Calculated properties

Q: What does HISS give for a sheet of LiCN4H2O?
A: The valence band maximum below the vacuum level is 6.77 eV.

Q: What does r²SCAN give for P substituting for O (3-fold site) in β-B2O3 (Cmc21) (1 in 18) (remark: doubtful: the cell isn't fully relaxed)?
A: The net spin magnetic moment per cell is 1 μ_B and the largest atomic spin magnetic moment is 0.319 μ_B.

Task: estimate the PET-OMat-S (machine-learned potential) result for orthorhombic Co6Ga5Al (Cmmm).
Answer: G_Hill 63.88 GPa, Hill Young's modulus EH 170.6 GPa, νH 0.335, polycrystalline longitudinal sound velocity 5.513 km/s, shear sound speed (polycrystalline) 2.745 km/s and Debye temperature (elastic) 401.6 K

Q: What does HSEsol give for the (11-20) face of hexagonal YTlSeTe (P-6m2) (8.4 Å thick)?
A: The calculated band gap Eg is 2.17 eV.

Q: What does r²SCAN give for tetragonal NpFe2Si2 (I4/mmm) (remark: doubtful: it relaxed to a cell whose proportions differ from the given one's by over 8%)?
A: The electronic DOS in a window of about ±0.2 eV centered on the Fermi energy is 0.467 states/eV per atom, the spin polarization P close to the Fermi level is 33.04 % and the largest atomic spin magnetic moment is 3.529 μ_B.

Task: estimate the r²SCAN+SOC result for hexagonal Mg3Y3Zn2Al (P-62m) (remark: doubtful: it includes the strain energy of another functional's geometry).
Answer: formation energy per atom -0.31 eV/atom

Task: estimate the PET-OMat-S (machine-learned potential) result for neutral interstitial gallium in rhombohedral InGa4AsSb4 (R3m) (30-atom supercell, referenced to the pure elements).
Answer: formation enthalpy 1.22 eV

Task: estimate the MACE-MPA-0 (machine-learned potential) result for CdAg5Al10 (Cm) (far pair) (remark: doubtful: the cells may differ in a second way, such as a distortion that only some of them made, so their differences needn't come from the stated change).
Answer: binding energy Eb of the defect pair (negative for attraction) -0.024 eV